DFT results

Sc₂MnO₄ (Fd3̄m) by r2SCAN+U → energy above the ground-state hull 0.0 meV/atom, density 4.01 g/cc
Mg3ZnO4 (P-43m) by DFT (r2SCAN) → high-frequency relative permittivity 3.12, ionic contribution to the dielectric constant 3.14, refractive index 1.77, birefringence Δn 0.000, normal-incidence reflectance below the band gap 0.077, electronic polarizability volume 9.36 Å³ per formula unit
Ti₃Bi₄O₁₂ (Cc), free carriers (electrons) by r2SCAN with spin–orbit coupling → maximum PF/τ at 300 K 3.3 ×10¹⁰ W/(m K² s), maximum PF/τ at 600 K 8.9 ×10¹⁰ W/(m K² s), maximum PF/τ at 900 K 15 ×10¹⁰ W/(m K² s)
VCoO₃ (P1̄) by r2SCAN+U → closest V–O contact distance 1.78 angstrom, closest Co–O contact distance 2.00 angstrom